DFT results

Si dangling bond (backed by one Ge, one O and one Si) with Sb in place of the Si near the interface of HfO2/SiO2 on Si0.5Ge0.5(001) strained to Si, 0.6 Å into the Si0.5Ge0.5 from interface 1, the upper (001) face of Si0.5Ge0.5 against SiO2 / HISS (remark: one site in one model; one charge is only metastable; the same calculation in HSE06 missed its lab check) / 0/-1 CTL relative to the Si0.5Ge0.5 VBM: 1.50 eV / 0/-2 CTL relative to the Si0.5Ge0.5 VBM: 1.37 eV / -1/-2 CTL relative to the Si0.5Ge0.5 VBM: 1.25 eV